First-principles data

When LaCsSeTe (space group R3m) is calculated with hybrid DFT (HSE06), the density is 4.990 g/cm³, the mean distance to the nearest neighbour is 3.269 Å, the lattice constant a is 4.610 Å, the lattice constant c is 25.95 Å and the mean distance from the Cs site to its 6 nearest neighbours is 3.755 Å.

We ran hybrid DFT (HSE06) on Ga2TaSbO8 (space group Cmmm, #65) (pressure: 6 GPa) and found that its calculated smallest direct gap is 3.629 eV.

When C18H12N6NiS4 (space group P-1, #2) (pressure: 2 GPa) is calculated with r²SCAN+D3(BJ), the calculated band gap is 1.15 eV.

We ran BLYP on LaAlH6 (space group R-3m, #166) and found that its calculated band gap is 0.99 eV.

We ran rVV10 on TiSnTaSe6 (space group P3m1, #156) and found that its volume is 24.2 Å³/atom.

When Sr2HfPtO6 (space group Fm-3m, #225) is calculated with hybrid DFT (HSE06), the volume is 12.9 Å³/atom.

When PuPt (space group R-3m, #166) is calculated with DFT (r2SCAN) (remark: not the ground state), the volume is 19.3 Å³/atom.

When Pb4CdSe2Te3 (space group R3m, #160) is calculated with hybrid DFT (HSE06), the calculated band gap is 0.85 eV.

When Ta7Pd6 (space group R-3m, #166) is calculated with MACE-MPA-0 (machine-learned potential), the lowest optical phonon at the zone centre (negative if imaginary) is 50.01 cm⁻¹.

When AsNS2F6 (space group C2/m, #12) (pressure: 2 GPa) is calculated with N12-SX, the calculated band gap is 3.35 eV.

We ran Stillinger-Weber (force field) on ordered Hg0.25Cd0.75S0.875Se0.125 (space group P3m1, #156) (ε_biax = -1% in the (11-20) plane) and found that its volume is 24.9 Å³/atom.

When Pb3CdSSe3 (space group Imm2, #44) (ε = +2% along [100], all other strain components zero) is calculated with M06-SX, the calculated band gap is 1.56 eV.